[r2SCAN+rVV10] CuGa2Te3I (Cm): energy offset between the first and second valence bands = 0.13 eV
[r²SCAN] Rh2FeSi (I4/mmm): minimum rhodium–iron bond distance d_min = 2.58 angstrom, minimum rhodium–silicon bond distance d_min = 2.58 angstrom
[r2SCAN+rVV10] PH4Br (P4/nmm): calculated energy band gap = 4.59 eV
[HSE06] GdMoO4Br (P-1): calculated energy band gap = 2.89 eV
[r²SCAN] Ag2Cd(CO3)2 (R-3): hull distance = 37 meV/atom, cohesive energy per atom = 4.67 eV per atom, density = 5.56 g cm⁻³
[r²SCAN] MgZrPd6 (P4/mmm): mean interband ε″ (800–2500 nm) = 22
[r²SCAN] Ni2TiGe (P63/mmc): L* = 79, a* value = -2, b* = 0.00, C*ab = 2
[r²SCAN] Ti3Zn3C (Fd-3m) (remark: metallic, and in good metals electrons carry most of the heat): K/G = 1.44, longitudinal acoustic velocity = 6.65 km s⁻¹, transverse wave speed cT = 4.00 km s⁻¹, average sound velocity = 4.42 km s⁻¹, Debye temperature TD = 552 K, glass limit of κ_lat = 1.4 W/mK
[r²SCAN] Ba2MgSn7 (P-4m2): wavelength of the dip in R(λ) = 420 nm, reflectivity at the bottom of the spectral dip = 59 %
[r²SCAN] PdIn (Pm-3m): Pd 4d electron count per atom (filled states) = 9.4, EF-referenced center of mass of the occupied Pd 4d partial DOS = -3.35 eV, In 5s electron count per atom (filled states) = 1.0, EF-referenced center of mass of the occupied In 5s partial DOS = -6.81 eV, In 5p electron count per atom (filled states) = 2.1, EF-referenced center of mass of the occupied In 5p partial DOS = -3.91 eV
[r2SCAN+rVV10] Sr4SnTe5 (I4): formation energy per atom = -1.67 eV per atom
[r2SCAN+U] ZnNiFeF6 (P42nm): conduction-band effective mass parallel to the ab plane = 0.52 m_0, electron effective mass along the c axis = 0.47 m_0
[r2SCAN+rVV10] FeC6N6H4 (P21/c), 57Fe nuclear gamma resonance (NGR) spectrum: isomeric shift of Fe referred to alpha iron = -0.25 mm/s, electric quadrupole splitting at the iron nucleus = 0.22 mm/s, electric field gradient Vzz at Fe = 1.15 ×10²¹ V/m², (Vxx − Vyy)/Vzz at the Fe site = 0.99
[r²SCAN] La2CoGe (P21/m): minimum lanthanum–cobalt bond distance d_min = 2.39 angstrom, minimum cobalt–germanium bond distance d_min = 2.47 angstrom
[r2SCAN+rVV10] C18H19BrO2 (P21): DOS effective mass md* of the conduction band = 4.5 m_0, effective conduction band density of states (300 K) = 2.4e+20 cm⁻³, splitting between the lowest and second-lowest conduction bands = 0.00 eV, hole density-of-states effective mass = 14 m_0, effective density of states in the valence band at 300 K = 1.3e+21 cm⁻³, energy offset between the first and second valence bands = 0.00 eV
[r²SCAN] K2CdPdF6 (Fm-3m): electric field gradient Vzz at K = -0.005 ×10²¹ V/m², (Vxx − Vyy)/Vzz at the K site = 0.00, abs(CQ) for K = 0.0078 MHz, highest-frequency K NQR line = 0.0039 MHz, electric field gradient Vzz at Cd = 0.159 ×10²¹ V/m², (Vxx − Vyy)/Vzz at the Cd site = 0.00
[r²SCAN] LaMg3 (P63/mmc): electric field gradient Vzz at La = 5.11 ×10²¹ V/m², (Vxx − Vyy)/Vzz at the La site = 0.00, abs(CQ) for La = 25.4 MHz, highest-frequency La NQR line = 5.45 MHz, electric field gradient Vzz at Mg = 0.75 ×10²¹ V/m², (Vxx − Vyy)/Vzz at the Mg site = 0.95
[HSE06] neptunium trihydride (NpH3) (Cmc21): calculated energy band gap = 1.30 eV
[r²SCAN] La2AgGa (Fm-3m): volume-normalised absorption cross-section of a small spherical particle in water over 400–700 nm = 20 μm²/μm³, volume-normalised absorption cross-section of a small spherical particle in water over 700–1350 nm = 5.3 μm²/μm³
[r2SCAN+rVV10 shifted to the HSE06 gap] Fr2SbCl5 (I4mm): photon energy at which the direct absorption coefficient reaches 1 μm⁻¹ = 4.35 eV, calculated energy difference ΔE (absorption onset minus band gap) = 0.38 eV, photon energy at which the direct absorption coefficient reaches 10 μm⁻¹ = 4.39 eV, α_dir(589 nm) = 0.00 per μm, theoretical maximum power conversion efficiency of a 0.5 μm thick solar cell from direct absorption = 0.0 %
[r²SCAN] NaPaOSe2 (Cmcm): average Na Bader charge = 0.86 e, average Pa Bader charge = 2.48 e, average O Bader charge = -1.19 e, average Se Bader charge = -1.08 e
[r²SCAN] Ti6PdAs2 (P-62m): Re(ε) at 633 nm = -2.6, imaginary relative permittivity (2nk) at 633 nm = 23
[r²SCAN] CrTi5N6 (C2/m): worst-axis resistivity scaling figure of merit ρ0 × λ = 24.4 ×10⁻¹⁶ Ω m²
[r2SCAN+rVV10] KCrSnTe3 (P21/m): hull distance = 29 meV/atom, cohesive energy per atom = 3.21 eV per atom, density = 5.07 g cm⁻³, SOC-corrected formation energy = -0.598 eV per atom